DFT results

| Formula | Symmetry | System | Functional | Cell volume per atom [Å3/atom] |
|---|---|---|---|---|
| Sc3In4Si2 | No. 189 | - | LDA | 19.8 |
| Hg2Zn4SeTe5 | P3m1 | - | Stillinger-Weber (force field) | 29.2 |
| CaCuO2 | P4/mmm | - | WC | 11.6 |
| Nb3Cu2AuZn6 | No. 65 | - | r2SCAN | 14.7 |
| Ba3Sr3As4P2 | No. 189 | - | MACE-MPA-0 (machine-learned potential) | 32.9 |
| Zr2MoSi6 | No. 21 | - | PET-OMat-S (machine-learned potential) | 15.5 |
| PbSn4Te5 | No. 166 | - | BLYP | 36.4 |
| Fe2Co3Ge | No. 164 | -3% [0001] uniaxial strain | PBEsol | 11.0 |
| LuGaAl2S6 | No. 160 | - | MACE-MPA-0+D3(BJ) (machine-learned potential) | 20.4 |
| YInF6 | No. 225 | - | revTPSS | 19.4 |
| CaRhSiN | No. 129 | - | PBEsol | 15.4 |
| NiAl2 | No. 189 | - | LAK | 13.3 |
| MgHg6Se6Te | No. 160 | - | LDA | 28.7 |
| tetradymite-type Te2Bi2Se | No. 166 | - | HSE06+D3 | 32.6 |
| Mn2N | No. 194 | +3.6% equibiaxial strain in (0001) | vdW-DF | 9.6 |
| LaCoSn5 | P4/mmm | - | LDA | 22.8 |